PET-MAD-S 1.6 (machine-learned potential) gives the point defect Sb_{As} (site 2 of 2) in In5P3As2 in Cm, #8 (1/6 substitution) a substitutional energy of 0.59 eV. MACE-MPA-0 (machine-learned potential) gives the point defect S_{N} (next to 3 Si) in Ge3Si3N8 in R3, #146 (1/16 substitution) a substitutional energy of 1.84 eV. PBE predicts that Br substituting for Se (site 1 of 2) in Ge2SSe3 in C2 (under +2% of biaxial strain in the (100) plane ({001} on the underlying tetragonal axes), 1 in 18) has a substitutional energy of 0.47 eV. vdW-DF-cx gives the point defect Br_{Te} (site 2 of 3) in Ga4Te3Se in P3m1, #156 (1/12 substitution) (remark: doubtful: it includes the strain energy of another functional's geometry) a substitutional energy of -0.11 eV. PBEsol predicts that the point defect Mg_{In} (site 2 of 2) in In2GaAl2N5 in R3m, #160 (1/6 substitution) has a substitutional energy of -0.55 eV. LDA predicts that P substituting for C in Si7C in P-43m (1 in 4) (remark: doubtful: it includes the strain energy of another functional's geometry) has a substitutional energy of -1.69 eV. r2SCAN predicts that the point defect O_{C} in TaNbC2 in R-3m, #166 (1/14 substitution) has a substitutional energy of -2.82 eV. r2SCAN predicts that the point defect Cl_{S} in a sheet of HfTiS2Se2 (1/12 substitution) has a substitutional energy of -0.55 eV. PBEsol gives the point defect In_{Cd} in Mg2SnCdSe4 in P4/mmm, #123 (1/4 substitution) a substitutional energy of 0.21 eV. PBE predicts that the point defect Fe_{Ru} in RuPd2NiGe2 in P-4m2, #115 (1/4 substitution) has a substitutional energy of -0.21 eV. MACE-MPA-0 (machine-learned potential) gives the point defect Sn_{Al} in LaAlO3 (lanthanum aluminium oxide) in I4/mcm, #140 (1/8 substitution) a substitutional energy of 5.29 eV. PET-OMAD-S (machine-learned potential) predicts that the point defect Ba_{K} in K2SbNbO6 in Pmm2, #25 (1/8 substitution) has a substitutional energy of -2.63 eV. PBE gives the point defect Au_{Pb} in La2PbS4 in I-42d, #122 (1/4 substitution) (remark: doubtful) a substitutional energy of 2.18 eV. LDA predicts that the point defect Nb_{Hf} (site 2 of 2) in Hf4TiN5 in I4/mmm, #139 (1/20 substitution) (remark: doubtful: it includes the strain energy of another functional's geometry) has a substitutional energy of 1.45 eV. LDA predicts that I substituting for Te (site 2 of 3) in W2SeTe3 in P3m1 (1 in 12) (remark: doubtful: it includes the strain energy of another functional's geometry) has a substitutional energy of 0.75 eV. WC gives P substituting for S in Pb2SSe in R-3m (1 in 7) (remark: doubtful: it includes the strain energy of another functional's geometry) a substitutional energy of 1.79 eV. PBE predicts that Nb substituting for W in 2H-WS2 in P63/mmc (1 in 8) (remark: doubtful: it includes the strain energy of another functional's geometry) has a substitutional energy of -0.65 eV. PET-OMat-S (machine-learned potential) gives the point defect Cl_{C} in hexagonal tungsten monocarbide in P-6m2, #187 (1/18 substitution) a substitutional energy of 4.00 eV. rev-vdW-DF2 predicts that the point defect Br_{Se} in ZnGeCSe in R3m, #160 (1/7 substitution) (remark: doubtful: it includes the strain energy of another functional's geometry) has a substitutional energy of 0.11 eV. PET-OMAD-S (machine-learned potential) gives the point defect N_{S} in Mo2SSe3 in P3m1, #156 (1/4 substitution) (remark: doubtful: it includes the strain energy of another functional's geometry) a substitutional energy of 1.61 eV. r2SCAN+D4 gives the point defect Bi_{Cd} in Cu2CdSiSe4 in I-4, #82 (1/4 substitution) (remark: doubtful: it includes the strain energy of another functional's geometry) a substitutional energy of 2.79 eV. MACE-MPA-0 (machine-learned potential) predicts that the point defect In_{Mg} in wurtzite magnesium telluride (1/18 substitution) has a substitutional energy of 1.67 eV. MS2 predicts that the point defect Sb_{Se} (site 1 of 3) in Mg4SSe3 in R3m, #160 (1/12 substitution) (remark: doubtful: it includes the strain energy of another functional's geometry) has a substitutional energy of 3.71 eV. LDA predicts that Au substituting for Ru (next to 6 Pt and 6 Ru) in Ru2Pt in R32 (1 in 16) (remark: doubtful: it includes the strain energy of another functional's geometry) has a substitutional energy of 1.28 eV.